Simulation summary

1. WMoSe3Te, sheet, -1.5% uniaxial strain along a shortest lattice vector: HSE06@PBE calculated minimum direct energy gap 1.882 eV
2. Mg2Pb2SeTe3 [Fmm2]: PET-OMAD-S (machine-learned potential) ΔEf -0.50 eV per atom